formula	space group	case	method	remark	WF [eV]	experiment
AgPtZr4	No. 123	(101)-oriented surface, thickness t = 9.5 Å	MS-PBEl	-	3.03	-
C3MnSc3	No. 63	(001)-oriented surface, thickness t = 9.3 Å	HSE06	-	3.64	-
Pt	No. 194	(10-10)-oriented surface, thickness t = 9.5 Å	PBEsol	-	5.62	Pt (Fm-3m): work function = 5.7 eV (approximate mid-value of reported values)
AlCuMg2	No. 99	(110)-oriented surface, thickness t = 6.4 Å	PBEsol	-	3.93	-
As5Cu6Sr2	No. 139	(101)-oriented surface, thickness t = 4.1 Å	r²SCAN	-	3.70	-
Pd6SnTe2	P-62m	(10-10) surface, 19.3 Å film	PBEsol	-	4.63	-
BiIrP	No. 14	(110)-oriented surface, thickness t = 8.6 Å	r²SCAN	-	4.22	-
Nb5Mo4Co	P4/mmm	(110) surface, 9.0 Å film	PBEsol	-	4.55	-
Mo4NbSSe9	-	2D sheet	HSE06	doubtful	5.71	-
CoIr2Zn	No. 160	(11-20)-oriented surface, thickness t = 8.1 Å	PBEsol	-	4.61	-
Ca3Ge2Sr	No. 26	(110)-oriented surface, thickness t = 4.3 Å	r2SCAN+rVV10	doubtful: the k-mesh, or the interpolation on it, may be too coarse	2.24	-
As2CoU	No. 129	(100)-oriented surface, thickness t = 5.9 Å	PBEsol	-	3.79	-
MoS6SnW	-	Sn_S^0 (next to 2 Mo and 1 W) in a sheet, 27-atom supercell	vdW-DF2	doubtful	5.37	-
Au2In3	-	(0001)-oriented film, thickness t ≈ 13 Å	HSE06	-	3.78	-
CuRu3Ta2Ti2	No. 160	(11-20)-oriented surface, thickness t = 8.7 Å	r²SCAN	-	4.50	-
PtGe2	Pnnm	(110) surface, 16.9 Å film	r2SCAN+SOC	-	4.45	-
N4Sc4Ti	No. 87	(100)-oriented surface, thickness t = 3.5 Å	WC	-	2.11	-
Pd3Rb2S4	No. 70	(010)-oriented surface, thickness t = 8.0 Å	PBEsol	-	4.44	-
AgAl3NiPt	No. 156	(11-20)-oriented surface, thickness t = 7.2 Å	HSE06	-	4.45	-
AgAuCl4	-	Mg_Ag in a sheet, 1 out of 6	r²SCAN	-	6.00	-
K2Pd3Se4	Fmmm	(110) surface, 10.9 Å film	r²SCAN	-	4.38	-
FeNi3	No. 194	(0001)-oriented surface, thickness t = 4.0 Å	SCAN+rVV10	-	5.02	-
Mo3Ta	No. 225	(110)-oriented surface, thickness t = 11.2 Å	r²SCAN	-	4.55	-
Hf4TaN4	I4/m	(101) surface, 11.4 Å film	r2SCAN+SOC	-	3.42	-
Ag2AlInSc4	No. 166	(10-10)-oriented surface, thickness t = 7.0 Å	EV93	-	3.19	-
CuTe2Ti6	-	(10-10)-oriented film, thickness t ≈ 12 Å (ordered-cell indices), Zr substitution at the outermost Ti sites	LDA	doubtful	3.46	-
HfTaSi	P4/nmm	(100) surface, 11.3 Å film	r2SCAN+SOC	-	4.24	-
ZrRh8Sb2	Immm	(001) surface, 18.2 Å film	SG4	-	4.70	-
AuIn4IrSr2	No. 38	(010)-oriented surface, thickness t = 11.2 Å	HISS	-	3.56	-
MgTi2Mo	-	(110) film, about 9 Å thick (on the ordered crystal's own axes), with Ca for the outermost Mg	r²SCAN	-	3.46	-
RhSb2Sr6	No. 189	(10-10)-oriented surface, thickness t = 22.5 Å	HSE06	-	2.40	-
Ge9C	Imm2	(100) surface, 5.8 Å film	vdW-DF2	-	4.93	-